When Ca$_{3}$Nb$_{2}$O$_{8}$ (C2/m) is calculated with N12 (remark: doubtful), the hole mass (harmonic mean over directions) is 2.475 m_e.
We ran r²SCAN on ordered MgS$_{0.6}$Se$_{0.4}$ (I$\bar{4}$m2) (remark: doubtful) and found that its hole mass (harmonic mean over directions) is 1.202 m_e.
When CaMgS$_{2}$ (P4/mmm) is calculated with WC, the hole mass (harmonic mean over directions) is 0.446 m_e.
We ran GGA-PBEsol on Na2CaCd2Te4 (C2/m) and found that its hole mass (harmonic mean over directions) is 0.400 m_e.